trigonal Bi2CaO6 [P-31m], point defect Cu_i / the study of a defect (r²SCAN, against HSE06's band edges) / ΔEf of the defect at midgap under optimal growth conditions for its formation: -0.01 eV / formation energy of the interstitial with the Fermi level at midgap, referenced to the pure element: -1.80 eV
trigonal BaO3Sr2 [P-3m1], point defect Cs_Ba / the study of a defect (r²SCAN, against HSE06's band edges, with one trapped carrier's self-interaction removed) / ΔEf of the defect at midgap under optimal growth conditions for its formation: -0.03 eV / mid-gap defect formation energy minimised over sites and allowed chemical potentials: -0.03 eV
orthorhombic Cu3PS2Se2 [Pmn2_1], point defect Rh_Cu / the study of a defect (r²SCAN, against HSE06's band edges) / ΔEf of the defect at midgap under optimal growth conditions for its formation: 2.55 eV / mid-gap defect formation energy minimised over sites and allowed chemical potentials: 2.55 eV
cubic ordered Mg0.25Cd0.75Te [P-43m], point defect As_Te / the study of a defect (r²SCAN+rVV10, against HSE06's band edges, with one trapped carrier's self-interaction removed) / ΔEf of the defect at midgap under optimal growth conditions for its formation: 0.48 eV
beta-GeS2, point defect Cu_Ge / the study of a defect (r²SCAN+rVV10, against HSE06's band edges) / ΔEf of the defect at midgap under optimal growth conditions for its formation: 2.10 eV
SiO2 [Ibam], Sc on Si's site / the study of a defect (r²SCAN, against HSE06's band edges, with one trapped carrier's self-interaction removed) / ΔEf of the defect at midgap under optimal growth conditions for its formation: 1.97 eV
orthorhombic PbS [Cmcm], point defect Al_i / the study of a defect (r²SCAN+rVV10, against HSE06's band edges) / ΔEf of the defect at midgap under optimal growth conditions for its formation: 0.35 eV / formation energy of the interstitial with the Fermi level at midgap, referenced to the pure element: -1.01 eV
monoclinic ordered CuGaTe1.5S0.5 [C2], point defect Co_Cu / the study of a defect (r²SCAN+rVV10, against HSE06's band edges) / ΔEf of the defect at midgap under optimal growth conditions for its formation: 0.36 eV